Within r²SCAN, SrErZn4 (P6/mmm) (remark: 4f moments left out) is found to have a magnetic moment of 0.00 μB per atom.

Within r²SCAN+rVV10, Ga1 Hf3 N1 (#63) is found to have a magnetic moment of 0.00 μB per atom.

Within r²SCAN, Sc3MgRh4 (R-3m) is found to have a magnetic moment of 0.00 μB per atom.

Cu2 Ge2 Nd1 (#139) was studied in r²SCAN (remark: 4f moments left out), where its magnetic moment equals 0.00 μB per atom.